r²SCAN run on MgGeTeO6 (P-31c, No. 163), neutral tellurium-site vacancy, Te-rich finished: defect formation energy = 11.1 eV
r²SCAN run on Sr3Ir4Ga4 (I-43m, No. 217), dilute Nb solute (remark: it replaces Ga) finished: heat of solution at saturation = 1.02 eV, change of volume = 7.0 Å³ per solute atom
HSE06 run on HfO2, N migration by the vacancy mechanism, monoclinic, on O's site, paired with a vacancy of O, charge +1 (remark: this method missed its lab check) finished: migration barrier (along [1 -1 0]) = 2.40 eV
r2SCAN+rVV10 with HSE06 band edges run on Na2CaP2S6·8H2O (C2/c, No. 15), oxygen-site vacancy, site 8f at 0.18 0.17 0.82, in equilibrium with the phases into which the crystal would decompose (remark: further charges may be stable) finished: formation energy with Fermi level in mid gap = 0.43 eV
r2SCAN+rVV10 run on Ni2PtS6 (C2/m, No. 12), (20-1) surface plane, terminated by 3 S, with Ni2Pt beneath finished: surface energy = 0.2 J/m²
HSE06 run on Mg2ZnMoN4 (I-42m, No. 121), (101) surface plane, terminated by half a layer of Zn, with N beneath, from the bulk band edges finished: electron affinity = 2.7 eV
HSE06 run on cubic GaAs, complex formed by an oxygen-on-arsenic substitution and a silicon-on-arsenic substitution (remark: the host may rearrange around O_As–Si_As(-2)) finished: transition level above valence band (0/-2) = 1.23 eV, transition level below conduction band (0/-2) = 0.12 eV
r2SCAN with HSE06 band edges run on LiCuCO3 (P21/c, No. 14), copper-site vacancy, in the growth that favours it most (remark: further charges may be stable) finished: formation energy with Fermi level in mid gap = -0.65 eV